DFT results

Compound & Space group & System & Functional & Remark & E_vac − EF [eV] & experiment \\
\hline
(101)-oriented CuAl2-type Zr2Ni surface & - & 10.0 Å thick layer & DFT-PBEsol & - & 3.63 & - \\
(100)-oriented B27 TiSi surface & - & 9.7 Å thick layer & DFT-PBEsol & - & 3.01 & - \\
CrPAs & C2/m & (100) surface, 14.6 Å film & DFT-PBEsol & doubtful & 4.63 & - \\
(010)-oriented Al2InGaTe3Se surface & Immm & 11.7 Å thick layer & DFT-r2SCAN & doubtful & 4.20 & - \\
(11-20)-oriented HfWN2 surface & P-6m2 & 5.8 Å thick layer & DFT-PBEsol & - & 4.15 & - \\
ZrTiPt2Si2 & Pmn21 & (100) surface, 5.8 Å film & DFT-PBEsol & - & 4.52 & - \\
(100)-oriented KNi2Se2 surface & I4/mmm & 7.7 Å thick layer & DFT-r2SCAN & - & 3.89 & - \\
(110)-oriented TiZrC2 surface & P4/mmm & 20.5 Å thick layer & DFT-PBE & - & 4.03 & - \\
(010)-oriented PdNiGeSi surface & Pmc21 & 5.9 Å thick layer & DFT-PBEsol & - & 4.33 & - \\
(010)-oriented Pt3Ge surface & C2/m & 11.7 Å thick layer & DFT-PBE & - & 5.25 & - \\
SnPbSi4Ge6 & Cm & (010) surface, 18.3 Å film & DFT-r2SCAN & - & 4.80 & - \\
CoRhAl & P3m1 & (11-20) surface, 5.4 Å film & AM05 & - & 4.23 & - \\
(001)-oriented AgCuF4 surface & P21/c & 8.6 Å thick layer & DFT (LDA) & - & 7.47 & - \\
(11-20)-oriented TaNbC2 surface & P-6m2 & 4.5 Å thick layer & DFT-r2SCAN & - & 3.95 & - \\
(11-20)-oriented Ti4InC2Sb surface & P-6m2 & 4.8 Å thick layer & DFT-PBE & - & 3.96 & - \\
(11-20)-oriented hexagonal WN surface & P-6m2 & 5.7 Å thick layer & DFT-r2SCAN & - & 4.56 & WN (phase not stated): work function 5 eV (capacitor top electrode material) \\
Co & - & (111) film, about 10 Å thick, with Ru for the outermost Co & DFT (LDA) & - & 5.57 & - \\
(110)-oriented Ba3Sr surface & Fm-3m & 13.7 Å thick layer & DFT-PBE & - & 2.45 & - \\
(11-20)-oriented Zr4C3N surface & R-3m & 6.6 Å thick layer & DFT-r2SCAN & - & 2.96 & - \\
Ta2CS & - & (11-20) film, ca. 8 Å thick, in the ordered crystal's own setting, outermost C sites occupied by B & DFT-PBEsol & - & 4.35 & - \\
(001)-oriented AuSb2 surface & Pa-3 & 6.8 Å thick layer & DFT-PBEsol & doubtful: the cells may differ in a second way, such as a distortion that only some of them made, so their differences needn't come from the stated change & 4.49 & - \\
rock-salt ZrC & Fm-3m & (110) surface, 5.0 Å film & optB86b-vdW & - & 3.72 & ZrC (Fm-3m): work function 3.8 eV \\
(11-20)-oriented Ni2AsI surface & P-6m2 & 5.6 Å thick layer & DFT-PBEsol & - & 4.77 & - \\
L10 AuCu & P4/mmm & (110) surface, 6.2 Å film & DFT-r2SCAN & - & 4.88 & - \\